Computed values

1. SrCoB (space group P4/nmm): r2SCAN+rVV10 magnitude of e²qQ/h at the Co site 21.2 MHz, max. NQR freq. (Co) 4.55 MHz, EFG tensor eigenvalue Vzz for B 0.87 ×10²¹ V/m², EFG asymmetry parameter η at the B site 0.00, magnitude of e²qQ/h at the B site 0.855 MHz, max. NQR freq. (B) 0.428 MHz
2. Ti2Ni3Al (space group P4/mmm): r2SCAN magnitude of e²qQ/h at the Al site 3.31 MHz, max. NQR freq. (Al) 0.992 MHz
3. BaAu2Al (space group P6_3/mmc): r2SCAN magnitude of e²qQ/h at the Al site 10.1 MHz, max. NQR freq. (Al) 3.04 MHz
4. CaMnNiAs2 (space group I-4m2): r2SCAN magnitude of e²qQ/h at the Mn site 15.2 MHz, max. NQR freq. (Mn) 4.56 MHz, EFG tensor eigenvalue Vzz for Ni 1.23 ×10²¹ V/m², EFG asymmetry parameter η at the Ni site 0.00, magnitude of e²qQ/h at the Ni site 4.83 MHz, max. NQR freq. (Ni) 2.42 MHz